Simulation summary

a single Mn adatom on Cu(100) under 3% of biaxial compression by PBEsol (remark: not checked against measurements) => lowest hopping diffusion barrier 0.455 eV
Al2Pt [Fm-3m], Li_Al by PBEsol on r²SCAN geometries (remark: not checked against measurements) => dissolution energy of Li with elemental bulk Li and Al as reference states 0.89 eV
amorphous In-Ga-Zn oxide (In:Ga:Zn = 1:4:1), Ga atom (bonded to 4 O; 2.35 Å from the defect) at interstitial H (charge -1; as a hydroxyl; nearest metals Ga at 2.3 Å, Ga at 2.4 Å, Ga at 2.6 Å, Ga at 2.7 Å and Ga at 2.8 Å) by r²SCAN (remark: not checked against measurements; a learned potential made the glass; metals trap two of the electrons, and in HSE06 such forms are almost never as stable as charge +1; includes a lasting rearrangement of the glass; without the cell's charged background, about 0.2 eV higher per unit of positive charge; with the core hole its sign may differ) => Ga 1s BE shift (initial state only) vs. mean Ga BE of the defect-free film 0.48 eV, initial-state ΔBE(Ga 1s) vs. the same atom without the defect 0.08 eV
α-cristobalite SiO2(101) with 4.9 single silanols per nm², surface O atom (bonded to H and Si, and to La of the adsorbate; 0.2 Å below the adsorbate-free surface's top heavy atom) beside the adsorbed product of the step O-La(C5H5)2* + O3 → O-La(C5H5)(C5H5O3)* (earlier: LaCp3 binds at O-H and loses Cp as CpH), coverage 0.61 per nm² by r²SCAN on r²SCAN+rVV10 geometries (remark: the product may have lower forms) => Bader charge on O in the ground state -1.50 e, net Bader charge of the core-ionized oxygen atom, core-hole charge included -0.89 e